DFT results

When a (100)-oriented surface of C8H16FeN4Na2O4S2 [P2_1/c] (outermost layer H0.5O0.5 (out of HON), subsurface 0.5 H (out of 2 H), a half-occupied layer of Na, 1.5 H (out of 2 H), H0.5O0.5N (out of HON) and H) is calculated with r2SCAN+rVV10, the surface energy γ is 0.26 J/m^2.
We ran PBE0 on substitutional strontium on the hafnium site complexed with substitutional scandium on the hafnium site in hafnium oxide [Pca2_1] (remark: the host may rearrange around Sc_Hf–Sr_Hf(+1)) and found that its (0/1+) CTL above the VBM is 1.12 eV.
We ran HSE06 hybrid DFT on a nitrogen vacancy complexed with substitutional silicon on the aluminum site in wurtzite aluminum nitride (remark: Si_Al–v_N(-4) may not be converged) and found that its net spin moment at charge -4 is 0 μB.
When a configurationally random alloy of Nb3Si0.5B1.5 [P4/mbm] is calculated with r2SCAN meta-GGA, the enthalpy of mixing is 34.4 meV/atom, the Ω (regular solution model) is 0.459 eV per shared site, the crystallographic density D_x is 7.59 g cm⁻³ and the excess volume relative to Vegard's law is 0.5 %.
When the (10-11) surface of CdAlSbTe [R3m] (ending in Te over Al and, on the other side, ending in Cd over Sb) is calculated with r2SCAN+rVV10, the surface energy γ̄ (mean of top and bottom surfaces) is 0.72 J/m^2 and the mean tensile surface stress τ (in-plane average) is 0.4 N/m.
When a configurationally random alloy of Cr0.75Bi1.25Te3 [R-3m] is calculated with r2SCAN+rVV10, the mean atomic volume is 31.7 A^3/atom.
When interstitial oxygen in silver selenite [P2_1/c] (host decomposition products as atomic reservoirs) is calculated with r2SCAN with HSE06 band edges (remark: further charges may be stable), the formation energy at the VBM for charge state 0 is 1.27 eV, the formation energy at the VBM for charge state -1 is 3.98 eV and the formation energy at the VBM for charge state -2 is 6.21 eV.
We ran HSE06 hybrid DFT on substitutional magnesium on the indium site complexed with substitutional cadmium on the indium site in cubic indium phosphide [F-43m] (remark: the host may rearrange around Cd_In–Mg_In(0)) and found that its (1-/0) CTL above the VBM is 0.11 eV and its (1-/0) CTL below the CBM is 1.24 eV.
We ran r2SCAN+U on a (01-12)-oriented surface of HfCoF6 [R-3m] (outermost layer a half-occupied layer of F, subsurface CoHfF4, from the bulk band edges) and found that its ionisation energy is 8.13 eV.
When O on As's site in Rb2Zn2AsP [P-6m2] is calculated with r2SCAN+rVV10 with HSE06 band edges (remark: further charges may be stable), the zero-phonon line for hole capture in charge state -1 is 0.93 eV, the relaxation energy E_rel (hole capture, initial charge -1) is 0.44 eV, the average phonon energy for hole capture in charge state -1 is 22 meV, the lower bound on the Huang–Rhys factor S for hole capture in charge state -1 is 20.3, the classical NMP hole-capture barrier (initial charge state -1) is 0.13 eV and the PL band maximum ħω_max for radiative capture of a VBM hole in charge state -1 is 0.48 eV.
When N on S's site next to Ta on Mo's site in 2H-MoS2 [P63/mmc] is calculated with HSE06 hybrid DFT, the net spin moment at charge 0 is 0 μB, the net spin moment at charge -1 is 1 μB and the net spin moment at charge -2 is 0 μB.
When antisite carbon on the fluorine sublattice in Sc2CF2 [P-3m1] is calculated with HSE06 hybrid DFT, the (2+/3+) CTL above the VBM is 0.90 eV, the (2+/3+) CTL below the CBM is 0.96 eV, the (1+/2+) CTL above the VBM is 0.99 eV and the (1+/2+) CTL below the CBM is 0.87 eV.
We ran r2SCAN meta-GGA on the (001) surface of Ti2Ir [I4/mmm] (ending in Ti over Ir) and found that its electron work function is 4.28 eV.
When a (100)-oriented surface of strontium disulfide [I4/mcm] (outermost layer S, subsurface Sr) is calculated with r2SCAN meta-GGA, the Δz of surface S (positive away from the slab center) is 0.02 angstrom.
When hydrogen in an interstitial position in NbLi4KO5 [P-1] is calculated with r2SCAN with HSE06 band edges (remark: further charges may be stable), the emission bandwidth at 300 K for hole capture by a center of charge -1 is 0.88 eV.
We ran r2SCAN meta-GGA on a (100)-oriented surface of Heusler InCu2Y [Fm-3m] (outermost layer 2 Cu, subsurface YIn) and found that its electron work function is 3.98 eV.